DFT results

Q: What does rev-vdW-DF2 give for HfZr2SeSTe4 (Cm)?
A: The E_form is -1.08 eV atom⁻¹.

Q: What does DFT (PBEsol) give for In-site Co in fluorite-type In2Pt (1 in 16)?
A: The substitutional energy is 1.94 eV.

Task: estimate the DFT-LDA result for a (010) slab of orthorhombic Ge2Se2SnTe (Cmc21) (9.1 Å film).
Answer: valence band maximum below the vacuum level 4.83 eV

Q: What does SCAN+rVV10 give for a (110)-oriented film of IrMnTaTi (about 9 Å thick) (remark: doubtful)?
A: The magnetic moment per atom is 0.13 μB/atom.